Simulation summary

Task: estimate the rev-vdW-DF2 result for decomposition of chemisorbed OH into hydrogen and oxygen adatoms on Rh(111) pre-covered with 11.9 oxygen atoms per nm² (supercell area of 1.01 nm²) (remark: this method missed its lab check on clean surfaces' barriers).
Answer: intrinsic activation energy of the surface step, from the adsorbed reactant 1.49 eV, ETS − E(separately adsorbed products) 0.88 eV and transition-state energy relative to that on the clean surface, both referenced to the gas phase 1.31 eV

Q: What does rev-vdW-DF2 give for the reaction Ru(PhEt)(chd)* → Ru(cyclo[CH2CHCHCHCHCH])(PhEt)* + H* on Ru(0001) precovered with 0.6 PhEt per nm² (1.59 nm² cell, PhEt: ethylbenzene, chd: 1,3-cyclohexadiene) (remark: this method missed its lab check on clean surfaces' barriers)?
A: The intrinsic activation energy of the surface step, from the adsorbed reactant is 1.05 eV and the transition-state energy relative to that on the clean surface, both referenced to the gas phase is 0.15 eV.

Task: estimate the r2SCAN+rVV10//rev-vdW-DF2 result for dissociation of adsorbed Si2 into 2 adsorbed Si atoms on Mo(321) (remark: the same calculation in rev-vdW-DF2 missed its lab check; an adsorbate's atoms are at most weakly bonded to each other).
Answer: intrinsic activation energy of the surface step, from the adsorbed reactant 0.45 eV

Task: estimate the optB88-vdW//rev-vdW-DF2 result for the surface reaction Ta(NH2)Cl(a) → Ta(NH2)(a) + Cl(a) on the N termination of ε-TaN(10-11) (remark: the same calculation in rev-vdW-DF2 missed its lab check).
Answer: intrinsic activation energy of the surface step, from the adsorbed reactant 0.62 eV

Task: estimate the rev-vdW-DF2 result for HF* → F* + H* on the Si-terminated C49-TiSi2(021) surface (a < c < b) (remark: this method missed its lab check).
Answer: intrinsic activation energy of the surface step, from the adsorbed reactant 0.04 eV and TS energy vs. gas-phase reactant -0.21 eV

Task: estimate the rev-vdW-DF2 result for the dissociation of MoO(HCl)NCl2* into MoONCl2* and HCl* on Mo/N-terminated β-Mo2N(001) (remark: this method missed its lab check; the surface itself rearranges; only an estimate, as no saddle converged).
Answer: intrinsic activation energy of the surface step, from the adsorbed reactant 2.87 eV

Task: estimate the r2SCAN+rVV10//rev-vdW-DF2 result for the H-transfer step from adsorbed PH2 to the Ir(111) surface, PH2* → PH* + H* (remark: the same calculation in rev-vdW-DF2 missed its lab check).
Answer: intrinsic activation energy of the surface step, from the adsorbed reactant 0.21 eV

Q: What does RPBE//rev-vdW-DF2 give for loss of one H atom from adsorbed CH2CHNH2 to the surface, forming CHCHNH2* and H*, on Si-terminated NiSi2(111)?
A: The intrinsic activation energy of the surface step, from the adsorbed reactant is 1.17 eV and the TS energy vs. gas-phase reactant is 0.91 eV.

Task: estimate the rev-vdW-DF2 result for SiCl2I(ads) → SiCl2(ads) + I(ads) on Si-terminated PtSi(011) (axes b < a < c) (remark: this method missed its lab check).
Answer: intrinsic activation energy of the surface step, from the adsorbed reactant 0.13 eV

Q: What does r2SCAN+rVV10//rev-vdW-DF2 give for the elementary step *BCl → *B + *Cl on Cu(111) (remark: the same calculation in rev-vdW-DF2 missed its lab check)?
A: The intrinsic activation energy of the surface step, from the adsorbed reactant is 1.46 eV.

Task: estimate the rev-vdW-DF2 result for cyclo[C(CH2CH3)(SiI3)CHCHCHCH]* ⟶ cyclo[C(CH2CH3)(SiI2)CHCHCHCH]* + I* on CoSi2(111) with Si termination (remark: this method missed its lab check).
Answer: intrinsic activation energy of the surface step, from the adsorbed reactant 0.39 eV and TS energy vs. gas-phase reactant -0.41 eV